Compound & Space group & Method & Result \\
\hline
BaSn$_{2}$ & P-3m1, no. 164 & DFT-r2SCAN & imaginary part of the interband dielectric function at 3 eV 18; imaginary part of the interband dielectric function at 5 eV 6.3 \\
Y2Ru3Si & P63/mmc & DFT-r2SCAN & imaginary part of the interband dielectric function at 0.5 eV 91; imaginary part of the interband dielectric function at 0.75 eV 63; imaginary part of the interband dielectric function at 1 eV 53; imaginary part of the interband dielectric function at 1.25 eV 42; imaginary part of the interband dielectric function at 1.5 eV 29; imaginary part of the interband dielectric function at 2 eV 26 \\
Ca$_{2}$Ir$_{2}$Zn$_{3}$Sn & Cm, no. 8 & DFT-r2SCAN & imaginary part of the interband dielectric function at 3 eV 9.6; imaginary part of the interband dielectric function at 5 eV 4.7 \\
BaPdGa & P2$_{1}$3, no. 198 & DFT-r2SCAN & imaginary part of the interband dielectric function at 0.5 eV 37; imaginary part of the interband dielectric function at 0.75 eV 17; imaginary part of the interband dielectric function at 1 eV 12; imaginary part of the interband dielectric function at 1.25 eV 15; imaginary part of the interband dielectric function at 1.5 eV 14; imaginary part of the interband dielectric function at 2 eV 21 \\